Relaxed structures from a DFT study of these cases, among others:
- the reaction N(surface) + 3 HCl(g) → 3 Cl(surface) + NH3(g) on initially bare ZrN(100), after replacing 1.2 N per nm² by 3 Cl each
- the reaction N(surface) + 3/2 Cl2(g) → 3 Cl(surface) + 1/2 N2(g) on initially bare ZrN(100), after replacing 1.2 N per nm² by 3 Cl each
- the removal of one surface atom as ZrCl(g) on initially bare ZrN(100), after replacing 1.2 N per nm² by 3 Cl each
- the removal of one surface atom as Zr(g) on bare ZrN(100)
- the reaction N(surface) + 3 HCl(g) → 3 Cl(surface) + NH3(g) on initially bare ZrN(100), after replacing 2.4 N per nm² by 3 Cl each
- the reaction N(surface) + 3/2 Cl2(g) → 3 Cl(surface) + 1/2 N2(g) on initially bare ZrN(100), after replacing 2.4 N per nm² by 3 Cl each
- the removal of one surface atom as ZrCl(g) on initially bare ZrN(100), after replacing 2.4 N per nm² by 3 Cl each
- the removal of one surface atom as ZrCl4(g) on initially bare ZrN(100), after replacing 2.4 N per nm² by 3 Cl each

They can include metastable forms and reference structures, such as a clean host or a free molecule. Learned potentials proposed many of the starting structures, and made any amorphous part.

The surface at one coverage (Cl3N31Zr32), relaxed in r2SCAN+rVV10 with the first 32 atoms held:
66
Lattice="9.1544 0 0 0 9.1544 0 0 0 26" pbc="T T F"
N 0 0 2
Zr 2.289 0 2
N 4.577 0 2
Zr 6.866 0 2
Zr 0 2.289 2
N 2.289 2.289 2
Zr 4.577 2.289 2
N 6.866 2.289 2
N 0 4.577 2
Zr 2.289 4.577 2
N 4.577 4.577 2
Zr 6.866 4.577 2
Zr 0 6.866 2
N 2.289 6.866 2
Zr 4.577 6.866 2
N 6.866 6.866 2
Zr 0 0 4.289
N 2.289 0 4.289
Zr 4.577 0 4.289
N 6.866 0 4.289
N 0 2.289 4.289
Zr 2.289 2.289 4.289
N 4.577 2.289 4.289
Zr 6.866 2.289 4.289
Zr 0 4.577 4.289
N 2.289 4.577 4.289
Zr 4.577 4.577 4.289
N 6.866 4.577 4.289
N 0 6.866 4.289
Zr 2.289 6.866 4.289
N 4.577 6.866 4.289
Zr 6.866 6.866 4.289
Zr 0 2.288 6.545
Zr 4.578 2.288 6.546
Zr 4.577 6.866 6.543
Zr 2.301 0.017 6.572
Zr 6.853 0.017 6.571
N 2.303 2.288 6.624
N 6.853 2.289 6.624
N 0 4.589 6.624
Zr 2.301 4.56 6.572
Zr 6.854 4.561 6.571
Zr 0 6.866 6.557
N 2.293 6.866 6.617
N 6.861 6.866 6.617
N 0 9.142 6.625
N 4.577 4.581 6.654
N 4.577 9.151 6.655
Zr 2.371 2.288 8.817
N 4.577 2.289 8.78
Zr 6.785 2.289 8.818
Zr 0 4.651 8.807
Zr 2.297 6.865 8.771
N 4.577 6.866 8.809
Zr 6.857 6.865 8.771
Zr -0.001 9.08 8.807
N 2.277 0.002 8.871
N 6.877 0.002 8.87
N 2.278 4.574 8.871
N 6.877 4.575 8.87
N 0 6.866 8.873
Zr 4.577 4.607 8.995
Zr 4.578 9.124 8.995
Cl 9.147 2.287 10.472
Cl 4.582 0.062 11.43
Cl 4.585 4.532 11.43

The surface at one coverage (Cl6N30Zr32), relaxed in r2SCAN+rVV10 with the first 32 atoms held:
68
Lattice="9.1544 0 0 0 9.1544 0 0 0 26" pbc="T T F"
N 0 0 2
Zr 2.289 0 2
N 4.577 0 2
Zr 6.866 0 2
Zr 0 2.289 2
N 2.289 2.289 2
Zr 4.577 2.289 2
N 6.866 2.289 2
N 0 4.577 2
Zr 2.289 4.577 2
N 4.577 4.577 2
Zr 6.866 4.577 2
Zr 0 6.866 2
N 2.289 6.866 2
Zr 4.577 6.866 2
N 6.866 6.866 2
Zr 0 0 4.289
N 2.289 0 4.289
Zr 4.577 0 4.289
N 6.866 0 4.289
N 0 2.289 4.289
Zr 2.289 2.289 4.289
N 4.577 2.289 4.289
Zr 6.866 2.289 4.289
Zr 0 4.577 4.289
N 2.289 4.577 4.289
Zr 4.577 4.577 4.289
N 6.866 4.577 4.289
N 0 6.866 4.289
Zr 2.289 6.866 4.289
N 4.577 6.866 4.289
Zr 6.866 6.866 4.289
Zr 9.148 2.287 6.55
N 4.57 0.008 6.646
Zr 6.872 0.001 6.55
N 2.296 2.281 6.647
Zr 4.589 2.3 6.557
N 0.016 4.562 6.631
Zr 2.29 4.584 6.55
Zr 6.872 4.584 6.577
Zr 4.576 6.859 6.55
N 6.85 6.881 6.631
Zr 9.148 6.859 6.577
Zr 2.277 9.143 6.557
N 0.003 0.009 6.671
N 6.863 2.28 6.671
N 4.569 4.575 6.671
N 2.297 6.868 6.671
N 0.039 2.326 8.714
N 2.251 4.538 8.715
N 4.615 6.905 8.715
N 6.827 9.117 8.715
N 4.587 2.299 8.826
N 2.278 9.144 8.825
Zr 0.064 4.513 8.875
Zr 6.802 6.929 8.875
Zr 4.566 0.011 8.983
Zr 9.151 0.102 8.966
Zr 6.869 2.187 8.966
Zr 2.3 2.277 8.982
Zr 4.476 4.58 8.966
Zr 2.39 6.863 8.966
Cl 6.836 4.547 10.48
Cl 0.032 6.897 10.48
Cl 8.01 1.145 11.131
Cl 3.435 5.721 11.131
Cl 2.096 2.481 11.358
Cl 4.766 8.964 11.359

The surface at one coverage (Cl12N28Zr32), relaxed in r2SCAN+rVV10 with the first 32 atoms held:
72
Lattice="9.1544 0 0 0 9.1544 0 0 0 26" pbc="T T F"
N 0 0 2
Zr 2.289 0 2
N 4.577 0 2
Zr 6.866 0 2
Zr 0 2.289 2
N 2.289 2.289 2
Zr 4.577 2.289 2
N 6.866 2.289 2
N 0 4.577 2
Zr 2.289 4.577 2
N 4.577 4.577 2
Zr 6.866 4.577 2
Zr 0 6.866 2
N 2.289 6.866 2
Zr 4.577 6.866 2
N 6.866 6.866 2
Zr 0 0 4.289
N 2.289 0 4.289
Zr 4.577 0 4.289
N 6.866 0 4.289
N 0 2.289 4.289
Zr 2.289 2.289 4.289
N 4.577 2.289 4.289
Zr 6.866 2.289 4.289
Zr 0 4.577 4.289
N 2.289 4.577 4.289
Zr 4.577 4.577 4.289
N 6.866 4.577 4.289
N 0 6.866 4.289
Zr 2.289 6.866 4.289
N 4.577 6.866 4.289
Zr 6.866 6.866 4.289
N 0.012 0 6.532
Zr 6.922 0 6.491
Zr 0 2.289 6.514
Zr 2.232 4.577 6.491
N 9.142 4.577 6.532
Zr 0 6.866 6.514
N 4.602 0 6.598
N 2.281 2.286 6.624
Zr 4.577 2.289 6.555
N 6.874 2.291 6.624
N 4.552 4.577 6.598
N 2.281 6.868 6.624
Zr 4.577 6.866 6.554
N 6.874 6.863 6.624
Zr 2.253 0 6.738
Zr 6.901 4.577 6.738
Zr 4.568 0 8.898
Zr 2.502 2.12 8.897
N 4.577 2.289 8.853
Zr 6.652 2.457 8.897
Zr 4.587 4.577 8.898
Zr 6.652 6.697 8.897
N 4.577 6.866 8.853
Zr 2.502 7.034 8.897
N 2.29 0 9.002
N 6.864 4.577 9.002
Cl 7.175 0 9.15
Cl 1.979 4.577 9.15
Cl 0 2.289 9.177
Cl 0 6.866 9.177
Zr 2.121 0 11.157
Zr 7.034 4.577 11.157
Cl 4.555 0 11.538
Cl 6.831 2.158 11.48
Cl 2.323 2.42 11.479
Cl 4.599 4.577 11.538
Cl 2.323 6.735 11.479
Cl 6.832 6.997 11.479
Cl 0.074 0 12.35
Cl 9.08 4.578 12.35
